First-principles data

r²SCAN+rVV10 gives AuBaC6 (#166) a density of 5.83 g/cm³, an energy above competing phases of 0 meV/atom, a cohesive energy of 6.76 eV/atom and a states at Fermi level of 0.25 per eV per atom. r²SCAN+U predicts that Rh2MnO4 (#227) has a density of 6.70 g/cm³ and an energy above competing phases of -15 meV/atom. DFT (r2SCAN) gives W2AlCsO8 (#166) a density of 4.58 g/cm³, an energy above competing phases of 63 meV/atom and a cohesive energy of 6.10 eV/atom. r²SCAN+rVV10 gives AlGaMg4LiNaTe8 (#111) a density of 3.96 g/cm³, an energy above competing phases of 21 meV/atom and a cohesive energy of 3.18 eV/atom. r²SCAN+U gives Mn3NiCuLiO8 (#198) a density of 5.03 g/cm³ and an energy above competing phases of 5 meV/atom. r²SCAN+U predicts that TaFeO4 (#13) has a density of 7.61 g/cm³ and an energy above competing phases of -19 meV/atom. DFT (r2SCAN) gives NbCo5Te4 (#8) a density of 7.89 g/cm³ and a cohesive energy of 3.93 eV/atom. DFT (r2SCAN) predicts that InScNa2Se4 (#166) has a density of 4.61 g/cm³ and a cohesive energy of 3.76 eV/atom. optB86b-vdW gives CsNaMg8Sb2Te6 (P-3m1) a density of 3.77 g/cm³ and an energy above competing phases of 30 meV/atom. DFT (r2SCAN) gives Mg2ScO5B (#55) a density of 3.39 g/cm³, an energy above competing phases of 25 meV/atom and a cohesive energy of 6.23 eV/atom. DFT (r2SCAN) gives Ta3Ru2O10 (#14) a density of 8.79 g/cm³, an energy above competing phases of 65 meV/atom, a cohesive energy of 6.72 eV/atom and a states at Fermi level of 0.13 per eV per atom. r²SCAN+rVV10 gives ZnMg2O3 (#70) a density of 4.79 g/cm³, an energy above competing phases of 24 meV/atom and a cohesive energy of 4.86 eV/atom. DFT (r2SCAN) predicts that AlMnNaO4 (#59) has a density of 3.64 g/cm³, an energy above competing phases of -16 meV/atom and a cohesive energy of 5.27 eV/atom. DFT (r2SCAN) gives Rh3In2Al (P2/m) a density of 10.13 g/cm³, an energy above competing phases of 50 meV/atom, a cohesive energy of 4.80 eV/atom and a states at Fermi level of 0.36 per eV per atom. DFT (r2SCAN) predicts that HfNiLi4O6 (#5) has a density of 5.70 g/cm³, an energy above competing phases of 59 meV/atom and a cohesive energy of 5.14 eV/atom. r²SCAN+rVV10 gives SnCd2Mg12Te16 (#44) a density of 4.22 g/cm³ and a cohesive energy of 3.04 eV/atom.